First-principles data

| Formula | Case | Method | Remark | Result |
|---|---|---|---|---|
| (100)-oriented molybdenum with 15.2 × 10¹⁴ sulfur atoms/cm² added to its bare surface | recoil ejection of S from the surface, T = 0 K, cell area A = 0.79 nm², outward recoil ⊥ surface, outermost S bound to 3 substrate Mo atoms | PBEsol on r²SCAN geometries | the same calculation in r2SCAN missed its lab check on differences between elements' cohesive energies | frozen-atom removal energy (to take neutral S far away with every atom frozen) 6.54 eV |
| mixed NH2/OH/NH-terminated a-Si2N2O (1.7, 3.4 and 3.4 per nm² respectively) | recoil ejection of H from the surface, H coordinated to 1 O of the surface, topmost atom 1.06 Å higher, H kicked straight out along the normal, lateral cell area 1.18 nm², 0 K | r²SCAN+rVV10 on r²SCAN geometries | not checked against measurements; a learned potential made the glass | frozen-atom removal energy (to take neutral H far away with every atom frozen) 5.36 eV |
| initially bare Ge(100), with buckled dimers (p(2×2)), then modified (added Br: 3.1 per nm²) | recoil ejection of Br from the surface, kick along the outward normal to the Br atom, which has 1 Br-Ge bond to the surface and is outermost, 1.28 nm² cell at 0 K | PBEsol on r²SCAN geometries | the same calculation in r2SCAN missed its lab check on differences between elements' cohesive energies | frozen-atom removal energy (to take neutral Br far away with every atom frozen) 3.39 eV |
| Si(110), with one H on each top Si atom, then modified (added H: 9.6 per nm²) | recoil ejection of H from the surface, kick along the outward normal to the H atom, which has 1 H-Si bond to the surface and is outermost, 1.25 nm² cell at 0 K | PBEsol on r²SCAN geometries | the same calculation in r2SCAN missed its lab check on differences between elements' cohesive energies | frozen-atom removal energy (to take neutral H far away with every atom frozen) 3.77 eV |
| Si0.5Ge0.5 (100) (2×1) dimer-reconstructed surface, one H per dimer atom, with 0.8 extra O/nm² | recoil ejection of SiH from the surface, kick along the outward normal to the group SiH as a whole, which has 1 Si-Si, 1 Si-Ge and 1 Si-O bonds to the surface and whose Si lies 1.38 Å below the highest atom, 1.22 nm² cell at 0 K | PBEsol on r²SCAN geometries | not checked against measurements | frozen-atom removal energy (to take neutral SiH far away with every atom frozen) 8.11 eV |
| rearranged form of amorphous InGaZnO4 with OH, then modified (added HF: 3.4 per nm²) | recoil ejection of Zn from the surface, kick along the outward normal to the Zn atom, which has 3 Zn-O and 1 Zn-F bonds to the surface and lies 1.29 Å below the highest atom, 1.16 nm² cell at 0 K | DFT-r2SCAN | not checked against measurements; a learned potential made the glass | frozen-atom removal energy (to take neutral Zn far away with every atom frozen) 8.81 eV |
| initially bare TiN(100), then modified (N replaced by 3 F: 1.4 per nm²) | recoil ejection of Ti from the surface, kick along the outward normal to the Ti atom, which has 4 Ti-N and 1 Ti-F bonds to the surface and lies 2.04 Å below the highest atom, 0.71 nm² cell at 0 K | PBEsol on r²SCAN geometries | not checked against measurements; the free atom's calculated spin isn't the real one's | frozen-atom removal energy (to take neutral Ti far away with every atom frozen) 9.84 eV |
| amorphous HfO2 slab, bare before 10.0 HF per nm² were added | recoil ejection of H from the surface, H coordinated to 1 F of the surface, topmost atom 2.12 Å higher, H kicked straight out along the normal, lateral cell area 1.19 nm², 0 K | PBEsol on r²SCAN geometries | not checked against measurements; a learned potential made the glass | frozen-atom removal energy (to take neutral H far away with every atom frozen) 6.02 eV |
| monolayer MoS2 decorated with H at 1.4 per nm² | recoil ejection of SH from the surface, COM kick to SH along the outward normal, 3 S-Mo bonds to slab, group's S at depth 1.06 Å from topmost atom, A_cell = 1.40 nm², T = 0 K | HSE06 on r²SCAN geometries | not checked against measurements | frozen-atom removal energy (to take neutral SH far away with every atom frozen) 2.97 eV |
| initially clean GaAs(110) with 1.5 Cl atoms added per nm² | recoil ejection of GaCl from the surface, COM kick to GaCl along the outward normal, 3 Ga-As bonds to slab, group's Ga at depth 1.79 Å from topmost atom, A_cell = 1.35 nm², T = 0 K | RPBE on r²SCAN geometries | not checked against measurements | frozen-atom removal energy (to take neutral GaCl far away with every atom frozen) 2.54 eV |